We ran r²SCAN+rVV10 on K2Zr(PO4)2 in P-3 and found that its net magnetization is 0.00 μB/atom.
We ran r²SCAN+rVV10 on Mg6ZnAlSbTe7 in Pm and found that its rigidity modulus is 16 GPa and its Young's modulus is 42 GPa.